Calculated properties

r²SCANh gives 1T-VCl2 (remark: not the ground state) a maximum atom-resolved spin moment of 2.676 μ_B.